- Pt2SbTe (R3m, No. 160): r2SCAN+rVV10 free-carrier plasma frequency 6.53 eV, √⟨v_F²⟩ 9.49 ×10⁵ m/s, ρλ 11.4 ×10⁻¹⁶ Ω m², smallest principal plasma frequency 4.89 eV, highest plasma frequency ωp in any direction 7.21 eV, ρλ along the most favorable axis 9.49 ×10⁻¹⁶ Ω m²
- In4P6N12S (Cm, No. 8): r2SCAN meta-GGA elastic modulus c11 115 GPa, elastic modulus c12 32.7 GPa, elastic modulus c13 0.4 GPa, elastic modulus c22 200 GPa, elastic modulus c23 20.1 GPa, elastic modulus c33 175 GPa
- Zr-Co-Ga compound ZrCoGa (P-62m, No. 189): r2SCAN meta-GGA Bader partial charge averaged over Zr sites 1.48 e, Bader partial charge averaged over Co sites -1.08 e, Bader partial charge averaged over Ga sites -0.40 e
- Ra2PbTeO6 (Fm-3m): r2SCAN meta-GGA principal component of the electric field gradient at the radium site 0.00 ×10²¹ V/m², principal component of the electric field gradient at the lead site 0.00 ×10²¹ V/m², principal component of the electric field gradient at the tellurium site 0.00 ×10²¹ V/m², principal component of the electric field gradient at the oxygen site 11.2 ×10²¹ V/m², (Vxx − Vyy)/Vzz at the O site 0.00, magnitude of the O quadrupole coupling constant 6.91 MHz